Computed values

CsHO [Cmc21]
functional: r²SCAN
volume per atom: 18.6 Å³/atom

tetragonal Hg₂STe [P4̄m2], +2% biaxial strain in the (001) plane
functional: SCAN+rVV10
volume per atom: 29.9 Å³/atom

orthorhombic Ca₂Co₂BSi [Immm]
functional: HISS
calculated band gap: 0.00 eV

trigonal SnIn₄Se₇ [P3̄m1]
functional: r²SCAN+rVV10
ΔE_f: -0.62 eV per atom

orthorhombic WAlSe₂S₂ [Cmmm]
functional: r²SCAN+SOC
remark: doubtful: the cell and its end members may not have kept one structure
mixing energy relative to WAlS₄ and WAlSe₄ in the Cmmm structure: -23.54 meV atom⁻¹

tetragonal MnRe₃Ga₄Si₄ [I4mm], -1.5% uniaxial strain along [110]
functional: PET-MAD-S 1.6 (machine-learned potential)
remark: without LO-TO splitting
maximum zone-center phonon frequency (no LO-TO splitting): 440 cm⁻¹

V3C2Si [P63/mmc]
functional: r²SCAN
D_calc: 5.426 g cm⁻³
avg. NN distance r_NN: 2.112 angstrom
unit cell dimension a: 2.922 angstrom
c lattice constant: 16.96 angstrom
average first-shell bond length around the V site: 2.045 angstrom

tetragonal Rb₂Mg₂AsSb [P4mm]
functional: optPBE-vdW
electron effective mass m*: 0.13 m₀

Mg6In2N [Fm-3m]
functional: r²SCAN
mean density of states in a window of roughly ±0.2 eV centred on E_F: 0.423 states/eV per atom

CoPdNi4 [P2/m]
functional: PBEsol+DMFT
max. long-lived d moment (PM state): 1.660 μB
max. d-shell μ_inst: 1.891 μB

orthorhombic Ga₂Al₂In₃P₇ [Imm2]
functional: r²SCAN
volume per atom: 22.5 Å³/atom

ZrGe4SiN8 [R3m]
functional: mBJ
hole effective mass m_h* harmonically averaged over directions: 0.770 m₀